Compound  Space group  Method  E_mix (ref. Ta3CN2 and Nb3CN2, both Amm2) [meV atom⁻¹]
CN2Nb2Ta  Pm  PBE  -7.051